First-principles data

DFT-PBE gives tetragonal zirconium iridium germanide Zr2Ir7Ge [I4/mmm, No. 139] a net magnetization of 0.00 μ_B/atom.

r²SCAN+U predicts that tetragonal rubidium magnesium manganese fluoride Rb2MgMnF6 [P4/mmm, No. 123] has a ρ of 4.23 g/cc and a decomposition energy ΔEd (compound minus competing phases) of 2 meV per atom.

DFT-PBE gives LiSrSeI [P63mc] a V/N of 32.5 A^3/atom.

r²SCAN+rVV10 predicts that orthorhombic cesium protactinium sulfide CsPaS3 [Pnma, No. 62] has a formation energy of -1.79 eV/atom.

DFT-PBE predicts that CeRe2CuSi2 [Cmcm] has a ρ of 10.49 g/cc, a decomposition energy ΔEd (compound minus competing phases) of -15 meV per atom, a cohesive energy Ec of 5.97 eV/atom and a density of states at the Fermi level of 0.63 per eV per atom.

DFT-r2SCAN predicts that trigonal cesium cadmium scandium telluride CsCd2ScTe4 [P3m1, No. 156] has a net magnetization of 0.00 μ_B/atom.

r²SCAN+U+rVV10 predicts that orthorhombic titanium vanadium chloride TiV2Cl6 [Pnn2, No. 34] has a V/N of 21.6 A^3/atom.

DFT-HSE06 gives orthorhombic potassium thallium fluoride K4TlF5 [Immm, No. 71] a V/N of 20.1 A^3/atom.

DFT-r2SCAN predicts that orthorhombic manganese cobalt nickel arsenide Mn3Co2NiAs3 [Amm2, No. 38] has a ρ of 7.83 g/cc, a cohesive energy Ec of 3.92 eV/atom and a density of states at the Fermi level of 0.422 per eV per atom.

DFT-r2SCAN predicts that tetragonal intermetallic Sc4OsSnBi2 [P4/mmm, No. 123] (remark: the magnetic order is undecided) has a net magnetization of 0.00 μ_B/atom.

DFT-r2SCAN gives hexagonal sodium iridium boride NaIrB [P63/mmc, No. 194] a V/N of 16.3 A^3/atom.

r²SCAN+U predicts that FeOBr [Pmmn] has a net magnetization of 0.00 μ_B/atom.

DFT-r2SCAN gives orthorhombic lithium calcium vanadium oxide LiCaVO4 [Imma, No. 74] a formation energy of -2.85 eV/atom.

r²SCAN+rVV10 gives rhombohedral rubidium nickel sulfide RbNi2S3 [R-3m, No. 166] a formation energy of -0.75 eV/atom.

r²SCANh gives monoclinic potassium nickel oxide K3NiO3 [C2/m, No. 12] a band gap calculated with the r2SCANh hybrid functional of 2.37 eV and a r²SCANh direct–fundamental gap difference of 0.00 eV.

DFT-PBEsol predicts that trigonal thallium tin sulfide TlSnS2 [P-3m1, No. 164] has a net magnetization of 0.00 μ_B/atom.

DFT-r2SCAN predicts that orthorhombic intermetallic ScGa2 [Imma, No. 74] has a bulk modulus K of 90 GPa.

DFT-r2SCAN gives normal spinel Mg2TiO4 [Fd-3m] an ion-clamped dielectric constant (r²SCAN) of 3.54.

DFT-r2SCAN gives rhombohedral ClLi7N2 [R3m, No. 160] a V/N of 11.3 A^3/atom.

DFT-r2SCAN gives Mn2ScNbO6 [R3] a largest site-resolved magnetic moment of 4.09 Bohr magnetons, a saturation magnetic polarisation Js of 0.00 T and a ferromagnetic stabilization energy relative to the lowest competing magnetic order of -47 meV per magnetic atom.

DFT-r2SCAN predicts that Ba2CrNbO6 [R-3m] has a ρ of 6.21 g/cc, a decomposition energy ΔEd (compound minus competing phases) of 48 meV per atom and a cohesive energy Ec of 6.11 eV/atom.

r²SCAN+rVV10 predicts that monoclinic potassium bismuth cadmium oxide KBiCdO4 [P2/m, No. 10] (spin-paired calculation) has a bulk modulus K of 62 GPa.

DFT-PBE gives orthorhombic terbium palladium germanide TbPd2Ge [Pnma, No. 62] a V/N of 18.6 A^3/atom.

r²SCAN+rVV10 gives tetragonal barium iron copper phosphide BaFeCu5P2 [P4/mmm, No. 123] a formation energy of -0.36 eV/atom.